First-principles data

[HSE06@PBE] RbCaInP2 (P-4m2): calculated smallest direct gap = 1.651 eV
[r2SCAN+D3(BJ)] Al2AsSb (P-4m2): lowest optical phonon at the zone centre (negative if imaginary) = 85.71 cm⁻¹
[WC] KYTi2O6 (P4/mmm), lattice parameters set to KYHf2O6 values: hole mass (harmonic mean over directions) = 1.522 m_e
[DFT (r2SCAN)] HfScN2 (P4/nmm): formation energy = -2.10 eV/atom
[HSE06@PBE] willemite-II Si3N4, under uniaxial strain of +0.8% in the [001] direction: calculated band gap = 5.50 eV [observed: unstrained Si3N4 (amorphous): band gap = 5.0 eV (298 K)]
[MACE-MPA-0 (machine-learned potential)] Li2NbOsN6 (R-3): shear modulus (Hill average) = 40.75 GPa, Young's modulus (Hill average) = 101.8 GPa, elastic constant C11 = 102.3 GPa, elastic constant C12 = 31.07 GPa, elastic constant C13 = 55.08 GPa, elastic constant C33 = 139.1 GPa
[DFT (r2SCAN)] Ni4TiSi3 (R3): formation energy = -0.43 eV/atom
[PET-OMAD-S (machine-learned potential)] HgCTe2 (R3m) (remark: doubtful: it includes the strain energy of another functional's geometry): formation energy = 0.86 eV/atom